Simulation summary

* 4H polytype of SiC containing 10^18.35 Al dopant atoms/cm³ after growth at 1700 °C with anion share 1: HSE06 with charged-cell correction acceptor level 0.213 eV